{"compound": "Mo (110), bare", "system": "MoO2Br2 adsorbed on a full inhibitor layer of (dimethylamino)trimethylsilane (bound by SiMe3(NMe2) → SiC5H14N* + ½ H2; 2.0 per nm²), less one molecule per cell,, in-plane cell area 1.54 nm²", "method": "r²SCAN+rVV10", "minimum O(molecule)–Mo(surface) distance [Å]": 2.04, "shortest Mo–Mo distance between the molecule and the surface [Å]": 2.30, "height of the precursor's Mo relative to the undisturbed layer's topmost non-H atom [Å]": -2.9, "net Bader charge of the adsorbed molecule [e]": -2.47}